Calculated properties

triclinic F3 K1 Sn1 (space group P-1) | r2SCAN+rVV10 | K_0: 24 GPa
monoclinic Bi1 Ru1 Se1(010) surface (space group P2_1/c) | r²SCAN | E_surf: 0.92 J m⁻²
monoclinic Al4H6C3(BP4O16)(PO4) (space group P2_1) | r²SCAN | self-trapping energy for holes: 0.54 eV | position of the hole polaron level relative to the valence band edge: 2.16 eV
trigonal Al2 Co3 Fe1 (space group P-3m1) | r²SCAN | net magnetization: 0.85 μB/atom
RbSr7Cu4(AsO4)7(SO4) (space group Pm) | r2SCAN+U | D_calc: 4.14 g/cm3
monoclinic Ga3 S1 Te2(20-1) surface (space group C2/m) | r2SCAN+rVV10 | E_surf: 0.13 J m⁻²
rhombohedral Ni1 Pd1(10-14) surface (space group R-3m), slab: large | r²SCAN | F adsorption energy (r2SCAN): -0.60 eV
hexagonal Cs1 Sc1 Se2 (space group P6_3/mmc), neutral missing selenium atom (VSe), Se-rich conditions | r2SCAN+rVV10 | formation energy: 4.41 eV
TbLu3Fe4Si8 (space group Pm) | r²SCAN | K_0: 141 GPa
monoclinic Bi5 Sn3 Te24 Y8 (space group Cm) | RPBE (remark: on (001)) | zero-charge potential calculated with the RPBE functional: 1.12 V | double-layer capacitance (RPBE): 10.9 μF/cm²
CaMg2Te3 (space group P63/mmc) | HSE06 | valence band complexity factor N_v*K* from HSE06: 1.2 | HSE06 hole effective mass along the lightest direction: 0.41 m_0 | HSE06 hole effective mass along the heaviest direction: 0.98 m_0 | smallest HSE06-calculated vertical energy distance from the hole band to the next band near the VB edge: 0.00 eV | assured valence-band Fermi surface complexity factor N_v*K* from HSE06: 1.2 | assured DOS mass m_d* for holes from HSE06: 0.77 m_0
trigonal As2 Cd1 Th1 (space group P3m1) | r2SCAN+rVV10 | K_0: 68 GPa
spinel Mg2GeO4 | the study of doping limits (r2SCAN, against HSE06's band edges) | p-type doping limit above the VBM: 1.40 eV | depth of the n-type pinning level below the bottom of the conduction band: 0.14 eV
orthorhombic Ac2 Ba1 Ge1 Se2(012) surface (space group Pmma) | r2SCAN+rVV10 | E_surf: 0.75 J m⁻²
Ba2TiO4 (space group P21/c) | r²SCAN | calculated electronic band gap: 4.80 eV
orthorhombic Ba1 Cu1 S3 Y1 (space group Cmcm) | r²SCAN | average volume per atom: 23.1 Å³ per atom
rhombohedral Ac1 Cs1 Te2 (space group R-3m) | r2SCAN+rVV10 | formation energy from the elements: -1.78 eV per atom
cubic Bi1 K1 Na2 Te3 (space group P2_13) | r2SCAN+rVV10 | formation energy from the elements: -0.85 eV per atom
tetragonal Ca1 Ir1 Si1 (space group P4/nmm) | PBEsol | K_0: 83 GPa
monoclinic Al5 As3 S3 (space group Pc) | HSE06 | calculated electronic band gap: 2.47 eV
monoclinic B1 Lu1 O5 Si1 (space group P2_1/c) | r²SCAN | formation energy from the elements: -3.12 eV per atom
monoclinic Ga2 Ir3 Se4 (space group P2_1/c), neutral missing gallium atom (VGa), Ga-rich conditions | r²SCAN | formation energy: 3.34 eV
TlSc3S5 (space group C2/m) | r2SCAN+rVV10 | average volume per atom: 22.5 Å³ per atom
tetragonal Co5 Fe1 Ti2 (space group P4/mmm) | r²SCAN | average volume per atom: 12.1 Å³ per atom